Calculated properties

Formula  Symmetry  Method  Remark  E_form [eV per atom]
Ta2Rh2In  I4/mmm  optB88-vdW  doubtful: it includes the strain energy of another functional's geometry  -0.39
orthorhombic YScGa2  Amm2, No. 38  DFT-r2SCAN  -  -0.72
tetragonal BaSrCa2Li  P4/mmm, No. 123  rMS-RPBEl  -  0.11
tetragonal Ta8Cu  I4/mmm, No. 139  PET-OMat-S (machine-learned potential)  -  0.04
monoclinic MoNb2N3  Cm, No. 8  BEEF-vdW  -  -0.83
tetragonal Y3Sc2InN6  P4/mmm, No. 123  DFT-r2SCAN  -  -1.64
orthorhombic LiGaSeS  I212121, No. 24  r²SCAN+D4  -  -1.15
monoclinic Ca4Co4BCSi2  C2/m, No. 12  N12  -  -0.22
tetragonal Hf4C3N  P4/mmm, No. 123  vdW-DF-cx  doubtful: it includes the strain energy of another functional's geometry  -1.35
monoclinic ordered In0.5Ga0.5Y2N3  Cm, No. 8  PET-OMat-S (machine-learned potential)  -  -1.10
tetragonal YZrCu  P4/nmm, No. 129  DFT-HSE06  -  -0.09
V4ZrS5Se5  P3m1  DFT-r2SCAN  doubtful: it includes the strain energy of another functional's geometry  -1.04